Simulation summary

According to r²SCAN, B on Al's site next to Ca on Al's site in wurtzite AlN (P63mc) (charge +1, C1 symmetry, local vibrational mode: the highest of 2, mainly a stretch of N-B) has a ¹¹B→¹⁰B isotope shift of the harmonic frequency for the defect's B atom of 33.5 1/cm and a Δω_harm (¹⁴N → ¹⁵N at an N site 1.45 Å from the defect B) of -13.0 1/cm.
According to rev-vdW-DF2, COOH adsorbed on the Ru(0001) surface precovered with 2.9 × 10^14 CH₂CHCH₂/cm² (1.02 nm² cell) (remark: this method missed its lab check on clean surfaces) has a formation energy referenced to gas-phase H₂O, CH₄ and H₂ of 0.96 eV and a weakening of adsorption relative to the clean surface (positive if weaker) of -0.05 eV.
According to r²SCAN, Os on Cd's site in zinc-blende CdTe (F-43m) (net spin 2 μB at charge 0 and 3 μB at charge -1) (remark: the spin is unsure; from an extrapolated curve; such barriers missed their lab check, and real ones can be far lower) has a classical hole capture barrier at charge -1 from the configuration coordinate diagram of 1.33 eV.
According to r²SCAN molecular dynamics, one impact of a neutral 25 eV Ar atom on β-Si₃N₄ (0001) face with 6.0 NH₂/nm² plus 6.0 NH/nm², after 6.0/nm² of the NH₂ were swapped for Cl (incident along the normal, on a line that passes 0.08 Å from H 0.7 Å above the top and 0.49 Å from N 0.1 Å below the top, slab at 0 K, depths below the host's highest atom, negative above it) (remark: one trajectory, not a mean) has a ΔE_pot(t = 1.2 fs) of -0.02 eV, a ΔE_pot(t = 7.1 fs) of 0.04 eV, a ΔE_pot(t = 13 fs) of 0.44 eV, a ΔE_pot(t = 19 fs) of 1.68 eV, a ΔE_pot(t = 25.1 fs) of 4.73 eV and a ΔE_pot(t = 32.7 fs) of 10.18 eV.